Simulation summary

Task: estimate the LDA result for a neutral Ag-on-Y antisite (next to 5 Ag and 3 Ga) in Y4Ag3Ga in R-3m (32-atom cell).
Answer: density of states within about 0.4 eV of the Fermi energy 0.809 states/eV per atom

Q: What does GGA-PBEsol give for a Se-on-Te substitution (site 1 of 2) in mitrofanovite Pt<sub>3</sub>Te<sub>4</sub> in #166 (substituted fraction x = 1/16)?
A: The density of states within about 0.4 eV of the Fermi energy is 0.333 states/eV per atom.

Q: What does LDA give for a 2D slab of rhombohedral Ca<sub>2</sub>HgI<sub>4</sub> in #166 (N = 2 layers)?
A: The m<sub>e</sub>* is 0.50 mₑ.

Task: estimate the GGA-PBEsol result for the (010) surface of CsVO3 in Pbcm (6.1 Å film).
Answer: theoretical lowest direct band-gap energy E<sub>dir</sub> 3.058 eV

Q: What does SOGGA give for a slab cut parallel to the (110) plane of TiCo<sub>2</sub>Si (thickness ≈ 8 Å)?
A: The density of states within about 0.2 eV of the Fermi energy is 0.798 states/eV per atom and the spin polarisation of the electronic states near the Fermi level is 0.29 %.

Q: What does GGA-PBEsol give for Au substituting for As in Cu3AsS4 in I-42m (1 in 4)?
A: The ΔE<sub>sub</sub> is 0.91 eV.

Task: estimate the r2SCAN+rVV10 result for a neutral Ca-on-Cu antisite in quadruple perovskite CaCu3Mn4O12 in Im-3 (40-atom cell) (remark: doubtful: the cells may be in different spin or electronic states, so their differences needn't come from the stated change).
Answer: total magnetic moment per cell 27 μB and largest atomic spin magnetic moment 2.602 μB

Q: What does HSE give for a Co-on-Fe substitution (next to 4 Fe, 4 Ni and 4 Pd) in tetragonal Fe<sub>5</sub>PtPd<sub>2</sub>Ni<sub>2</sub> in #99 (x_Co = 20%)?
A: The density of states within about 0.4 eV of the Fermi energy is 0.387 states/eV per atom, the spin polarisation of the electronic states near the Fermi level is -44.55 %, the total magnetic moment per cell is 18.18 μB and the largest atomic spin magnetic moment is 3.536 μB.

Q: What does r²SCAN give for the tetragonal Au<sub>4</sub>Cu<sub>3</sub>(100) surface in #139 (7.3-Å-thick slab)?
A: The surface formation energy is 1.24 J/m^2.

Task: estimate the vdW-DF2 result for the (100) surface of MgHgS2 in Pna21 (14.2 Å film).
Answer: theoretical E<sub>g</sub> 1.77 eV

Q: What does GGA-PBEsol give for the orthorhombic Cu<sub>2</sub>GeSTe<sub>2</sub>(100) surface in #44 (6.2-Å-thick slab)?
A: The density of states within about 0.2 eV of the Fermi energy is 0.443 states/eV per atom.

Q: What does PET-OMAD-S (machine-learned potential) give for the (11-20) surface of Au3Ag2In4 in P3m1 (6.7 Å film)?
A: The surface formation energy is 0.74 J/m^2.